DFT results

Crystal, Symmetry, Case, experimental value, Method, Remark, Result
monoclinic IrRhCo8 intermetallic, "P2_1/m, #11", superlattice period 2 + 2, -, PET-OMat-S (machine-learned potential), -, Hill shear modulus 92.03 GPa; E_Hill 232.5 GPa; ν_H 0.263; polycrystalline longitudinal elastic wave velocity v_l 5.130 km s⁻¹; S-wave velocity of the polycrystalline material 2.907 km s⁻¹; Θ_D (elastic) 424.1 K
hexagonal cobalt palladium indium antimonide CoPd2InSb, "P-6m2, #187", -, -, PET-OMat-S (machine-learned potential), -, Hill shear modulus 40.06 GPa; E_Hill 108.0 GPa; C11 179.9 GPa; C12 117.1 GPa; C13 75.23 GPa; C33 177.7 GPa
orthorhombic HfZrCuAgSn4, "Pmm2, #25", superlattice period 1 + 1, -, PET-OMat-S (machine-learned potential), -, Hill shear modulus 40.69 GPa; E_Hill 105.7 GPa; frequency of the highest optical mode at Γ in the computed cell 181.8 cm^-1; ν_H 0.299; polycrystalline longitudinal elastic wave velocity v_l 3.962 km s⁻¹; S-wave velocity of the polycrystalline material 2.121 km s⁻¹
trigonal ordered CdSe0.5S0.5, "P3m1, #156", superlattice period 1 + 1, -, PET-OMAD-S (machine-learned potential), -, Hill shear modulus 15.36 GPa; E_Hill 42.14 GPa; ν_H 0.372; polycrystalline longitudinal elastic wave velocity v_l 3.777 km s⁻¹; S-wave velocity of the polycrystalline material 1.705 km s⁻¹; Θ_D (elastic) 192.3 K
hexagonal barium copper silver antimonide Ba2CuAgSb2, "P-6m2, #187", superlattice period 1 + 1, -, DFT-r2SCAN, -, Hill shear modulus 29.87 GPa; E_Hill 73.75 GPa; ν_H 0.234; polycrystalline longitudinal elastic wave velocity v_l 3.719 km s⁻¹; S-wave velocity of the polycrystalline material 2.191 km s⁻¹; Θ_D (elastic) 230.9 K
trigonal yttrium hafnium nitride YHf2N3, "P-3m1, #164", -, -, PET-OMat-S (machine-learned potential), -, Hill shear modulus 147.2 GPa; E_Hill 361.1 GPa; C11 406.3 GPa; C12 119.4 GPa; C13 135.6 GPa; C33 390.0 GPa
orthorhombic Ir2Co3Ni3 intermetallic, "Pmn2_1, #31", superlattice period 2 + 2, -, SevenNet-0 (machine-learned potential), -, Hill shear modulus 62.77 GPa; E_Hill 169.5 GPa; ν_H 0.350; polycrystalline longitudinal elastic wave velocity v_l 4.583 km s⁻¹; S-wave velocity of the polycrystalline material 2.201 km s⁻¹; Θ_D (elastic) 323.5 K
trigonal HfZr3Ti3In intermetallic, "P3m1, #156", superlattice period 2 + 2, -, PET-OMat-S (machine-learned potential), -, Hill shear modulus 32.33 GPa; E_Hill 86.78 GPa; ν_H 0.342; polycrystalline longitudinal elastic wave velocity v_l 4.360 km s⁻¹; S-wave velocity of the polycrystalline material 2.136 km s⁻¹; Θ_D (elastic) 259.6 K
orthorhombic rubidium potassium silver phosphide RbKAgP, "Ama2, #40", -, -, PET-OMat-S (machine-learned potential), -, Hill shear modulus 7.68 GPa; E_Hill 20.39 GPa; ν_H 0.328; polycrystalline longitudinal elastic wave velocity v_l 2.915 km s⁻¹; S-wave velocity of the polycrystalline material 1.476 km s⁻¹; Θ_D (elastic) 156.8 K
tetragonal HfFeIr2Co2AlGa, "P-4m2, #115", superlattice period 1 + 1, -, MACE-MPA-0 (machine-learned potential), -, Hill shear modulus 69.42 GPa; E_Hill 187.7 GPa; C11 328.3 GPa; C12 108.0 GPa; C13 192.7 GPa; C33 251.9 GPa
monoclinic SrNiCuAu intermetallic, "Pm, #6", superlattice period 1 + 1, -, PET-OMat-S (machine-learned potential), -, Hill shear modulus 23.90 GPa; E_Hill 63.24 GPa; ν_H 0.323; polycrystalline longitudinal elastic wave velocity v_l 3.394 km s⁻¹; S-wave velocity of the polycrystalline material 1.736 km s⁻¹; Θ_D (elastic) 208.9 K
AlGaN2, P3m1, 3 + 3 superlattice, -, PET-MAD-S 1.6 (machine-learned potential), -, Hill shear modulus 120.6 GPa; E_Hill 299.3 GPa; ν_H 0.241; empirically estimated Vickers hardness 18.21 GPa; polycrystalline longitudinal elastic wave velocity v_l 8.632 km s⁻¹; S-wave velocity of the polycrystalline material 5.041 km s⁻¹
tetragonal zinc vanadium sulfide Zn2VS4, "I-4, #82", -, -, SevenNet-l3i5 (machine-learned potential), -, Hill shear modulus 20.26 GPa; E_Hill 51.65 GPa; C11 55.39 GPa; C12 30.88 GPa; C13 29.18 GPa; C33 54.87 GPa
Co4Ag2AlSn, P4/mmm, 1 + 1 superlattice, -, DFT-PBEsol, -, Hill shear modulus 51.04 GPa; E_Hill 138.4 GPa; C11 280.1 GPa; C12 39.76 GPa; C13 156.2 GPa; C33 187.8 GPa
orthorhombic YZrCoNiAl, "Pmm2, #25", superlattice period 1 + 1, -, PET-OMat-S (machine-learned potential), -, Hill shear modulus 30.70 GPa; E_Hill 84.27 GPa; ν_H 0.372; polycrystalline longitudinal elastic wave velocity v_l 4.927 km s⁻¹; S-wave velocity of the polycrystalline material 2.222 km s⁻¹; Θ_D (elastic) 288.2 K
cubic aluminum nitride AlN, "F-43m, #216", -, "AlN (P63mc): shear modulus 128 GPa (isotropic average), Young's modulus 345 GPa (298 K), Poisson's ratio 0.24 (ceramic)", DFT-r2SCAN, -, Hill shear modulus 133.1 GPa; E_Hill 330.2 GPa; C11 309.7 GPa; C12 163.5 GPa; C44 198.6 GPa; ν_H 0.241
orthorhombic Hf4RuRh3 intermetallic, "Amm2, #38", -, -, PET-OMat-S (machine-learned potential), -, Hill shear modulus 62.01 GPa; E_Hill 166.7 GPa; frequency of the highest optical mode at Γ in the computed cell 191.9 cm^-1; ν_H 0.344; polycrystalline longitudinal elastic wave velocity v_l 4.448 km s⁻¹; S-wave velocity of the polycrystalline material 2.168 km s⁻¹
monoclinic hafnium cobalt antimonide Hf2CoSb, "P2_1/m, #11", -, -, PET-OMat-S (machine-learned potential), -, Hill shear modulus 57.47 GPa; E_Hill 148.2 GPa; frequency of the highest optical mode at Γ in the computed cell 205.6 cm^-1; ν_H 0.289; polycrystalline longitudinal elastic wave velocity v_l 4.112 km s⁻¹; S-wave velocity of the polycrystalline material 2.241 km s⁻¹
hexagonal iron tungsten phosphide FeWP2, "P6_3/mmc, #194", -, -, PET-OMat-S (machine-learned potential), -, Hill shear modulus 91.00 GPa; E_Hill 233.9 GPa; C11 278.2 GPa; C12 177.9 GPa; C13 121.1 GPa; C33 253.1 GPa
Co3Ni3Cu2, Pmn21, 2 + 2 superlattice, -, EAM (force field), -, Hill shear modulus 68.43 GPa; E_Hill 179.8 GPa; ν_H 0.313; polycrystalline longitudinal elastic wave velocity v_l 5.333 km s⁻¹; S-wave velocity of the polycrystalline material 2.780 km s⁻¹; Θ_D (elastic) 413.3 K
monoclinic FePtCo2Pd8 intermetallic, "Pm, #6", -, -, MACE-MPA-0 (machine-learned potential), -, Hill shear modulus 63.31 GPa; E_Hill 169.2 GPa; frequency of the highest optical mode at Γ in the computed cell 215.6 cm^-1; ν_H 0.337; polycrystalline longitudinal elastic wave velocity v_l 4.712 km s⁻¹; S-wave velocity of the polycrystalline material 2.339 km s⁻¹
tetragonal barium chromium nickel arsenide BaCrNiAs2, "I-4m2, #119", -, -, SevenNet-0 (machine-learned potential), doubtful: it relaxed to a cell whose proportions differ from the given one's by over 8%, Hill shear modulus 20.90 GPa; E_Hill 56.26 GPa; C11 101.9 GPa; C12 45.87 GPa; C13 49.31 GPa; C33 67.11 GPa
orthorhombic TlAlPSb, "Pmm2, #25", -, -, PET-OMat-S+D3(BJ) (machine-learned potential), -, Hill shear modulus 23.69 GPa; E_Hill 61.88 GPa; frequency of the highest optical mode at Γ in the computed cell 375.8 cm^-1; ν_H 0.306; polycrystalline longitudinal elastic wave velocity v_l 3.867 km s⁻¹; S-wave velocity of the polycrystalline material 2.044 km s⁻¹
wurtzite GaP, P63mc, -, "GaP (F-43m): shear modulus 56.5 GPa, Young's modulus 140 GPa", MACE-MPA-0+D3(BJ) (machine-learned potential), -, Hill shear modulus 40.59 GPa; E_Hill 105.0 GPa; C11 136.1 GPa; C12 61.00 GPa; C13 45.04 GPa; C33 195.6 GPa
monoclinic titanium tungsten carbide Ti2W2C3, "C2/m, #12", -, -, PET-MAD-S 1.6 (machine-learned potential), -, Hill shear modulus 123.7 GPa; E_Hill 316.7 GPa; ν_H 0.280; polycrystalline longitudinal elastic wave velocity v_l 6.188 km s⁻¹; S-wave velocity of the polycrystalline material 3.422 km s⁻¹; Θ_D (elastic) 507.1 K
cubic MgNbFe2 intermetallic, "Fm-3m, #225", -, -, MACE-MPA-0 (machine-learned potential), -, Hill shear modulus 74.67 GPa; E_Hill 193.2 GPa; C11 233.9 GPa; C12 116.9 GPa; C44 87.94 GPa; frequency of the highest optical mode at Γ in the computed cell 340.9 cm^-1
monoclinic LaScPd2InGa, "P2/m, #10", superlattice period 1 + 1, -, PET-OMAD-S (machine-learned potential), -, Hill shear modulus 19.74 GPa; E_Hill 54.92 GPa; ν_H 0.391; polycrystalline longitudinal elastic wave velocity v_l 3.763 km s⁻¹; S-wave velocity of the polycrystalline material 1.590 km s⁻¹; Θ_D (elastic) 195.2 K
CrWMn2O8, Amm2, 1 + 1 superlattice, -, MACE-MPA-0 (machine-learned potential), -, Hill shear modulus 23.86 GPa; E_Hill 60.56 GPa; frequency of the highest optical mode at Γ in the computed cell 881.2 cm^-1; ν_H 0.269; polycrystalline longitudinal elastic wave velocity v_l 4.111 km s⁻¹; S-wave velocity of the polycrystalline material 2.312 km s⁻¹
tetragonal ordered InAs0.5P0.5, "P4/mmm, #123", superlattice period 3 + 3, -, MACE-MPA-0 (machine-learned potential), -, Hill shear modulus 30.66 GPa; E_Hill 80.34 GPa; ν_H 0.310; polycrystalline longitudinal elastic wave velocity v_l 4.222 km s⁻¹; S-wave velocity of the polycrystalline material 2.214 km s⁻¹; Θ_D (elastic) 262.0 K
monoclinic Pb2CdSnSe2S2, "P2/m, #10", superlattice period 2 + 2, -, MACE-MPA-0 (machine-learned potential), -, Hill shear modulus 18.84 GPa; E_Hill 50.06 GPa; ν_H 0.329; polycrystalline longitudinal elastic wave velocity v_l 3.286 km s⁻¹; S-wave velocity of the polycrystalline material 1.659 km s⁻¹; Θ_D (elastic) 186.2 K
monoclinic hafnium zirconium zinc nitride HfZrZnN, "C2/m, #12", superlattice period 2 + 2, -, PET-OMat-S (machine-learned potential), -, Hill shear modulus 83.70 GPa; E_Hill 208.8 GPa; ν_H 0.247; polycrystalline longitudinal elastic wave velocity v_l 5.156 km s⁻¹; S-wave velocity of the polycrystalline material 2.987 km s⁻¹; Θ_D (elastic) 396.3 K
Y2CS, R3m, -, -, PET-OMat-S+D3(BJ) (machine-learned potential), -, Hill shear modulus 65.05 GPa; E_Hill 162.3 GPa; C11 198.0 GPa; C12 60.49 GPa; C13 51.37 GPa; C33 242.9 GPa